DFT-PBEsol run on Hg4S2SeTe (space group P-4m2) (remark: without LO-TO splitting) finished: highest zone-center phonon frequency = 239 cm⁻¹
DFT (r2SCAN) run on Sc4AlInSi4 (space group P4/m), +2.25% shear strain between [110] and [001] finished: mean distance to the nearest neighbour = 2.570 Å, shortest distance from Al to its first shell of neighbours = 2.578 Å, longest distance from Al to its first shell of neighbours = 2.578 Å
PET-OMat-S (machine-learned potential) run on Y2Nb2CSi2 (space group C2/m) finished: bulk modulus = 121 GPa
MACE-MPA-0 (machine-learned potential) run on YMgAsO (space group P4/nmm) finished: formation energy = -1.99 eV per atom
DFT-PBEsol run on InAl5AsSb5 (space group P3m1) finished: volume = 29.1 Å³ per atom
GFN1-xTB (tight binding) run on Ga2Al4P5As (space group P3m1), (0001)-plane biaxial strain: -4.5% finished: volume = 20.4 Å³ per atom
vdW-DF2 run on Mo3Pt2Cu3 (space group R32) finished: density of states within about 0.2 eV of the Fermi level = 0.573 states/eV per atom
DFT (r2SCAN) run on FeAg3F7 (space group Cmmm), [100], [001] shear strain component = +5.4% finished: density of states within about 0.4 eV of the Fermi level = 0.351 states/eV per atom, spin polarisation near the Fermi level = 56.82 %, largest spin moment on one atom = 4.245 μB, energy relative to the unstrained cell = 1.667 meV/atom, shear stress = 0.727 GPa
TM run on Y2Mo2O7 (space group Fd-3m), under an applied pressure of 15 GPa finished: density of states within about 0.4 eV of the Fermi level = 0.252 states/eV per atom, spin polarisation near the Fermi level = 91.44 %, largest spin moment on one atom = 1.691 μB
DFT-PBEsol run on RbKAuBr4 (space group Pmmm) finished: formation energy = -1.19 eV per atom
B1WC run on o-hafnium(IV) oxide (space group Pca2_1), -1.5% uniaxial deformation along [001] finished: calculated band gap = 5.84 eV [measured: unstrained HfO2 (monoclinic, P21/c): band gap 5.7 eV]
DFT (r2SCAN) run on SrCu2GeS4 (space group P3_221), +3% uniaxial deformation along [11-20] finished: energy relative to the unstrained cell = 4.567 meV/atom, uniaxial stress, positive in tension = 2.723 GPa
SevenNet-l3i5+D3(BJ) (machine-learned potential) run on SrSc2O4 (space group Ama2) (remark: without LO-TO splitting) finished: highest zone-center phonon frequency = 715 cm⁻¹
MACE-MPA-0 (machine-learned potential) run on Ta3NbC5 (space group Cm) (remark: without LO-TO splitting) finished: highest zone-center phonon frequency = 627 cm⁻¹
DFT (LDA) run on SrMg2Pd (space group Cmcm) (remark: doubtful: it includes the strain energy of another functional's geometry) finished: formation energy = -0.45 eV per atom
rev-vdW-DF2 run on Hf3SnS7Se (space group P3m1) finished: formation energy = -1.38 eV per atom
AM05 run on Nb3Cr (space group P4/mmm) finished: density of states within about 0.2 eV of the Fermi level = 1.197 states/eV per atom, mean Fermi velocity = 4.489 10⁵ m/s
DFT (LDA) run on Zr4Ir7Ge6 (space group Im-3m) finished: density of states within about 0.4 eV of the Fermi level = 0.311 states/eV per atom
DFT (r2SCAN) run on CuAgGaBO4 (space group I-4) finished: density of states within about 0.2 eV of the Fermi level = 0.475 states/eV per atom
DFT (r2SCAN) run on C8H4As2 (space group P21/c) (remark: doubtful: it includes the strain energy of another functional's geometry) finished: formation energy = 0.34 eV per atom
PET-OMAD-S (machine-learned potential) run on Li8Sn (space group I4/mmm) finished: formation energy = -0.18 eV per atom
MACE-MPA-0 (machine-learned potential) run on NiCo2HfO6 (space group R3), (0001)-plane biaxial strain: +0.8% finished: volume = 10.6 Å³ per atom
optPBE-vdW run on rhombohedral KNbO3 (space group R3m), +1.5% shear strain between [11-20] and [1-100] finished: calculated band gap = 2.30 eV
DFT-PBEsol run on VWTiHf2N5 (space group Imm2) finished: calculated band gap = 0.00 eV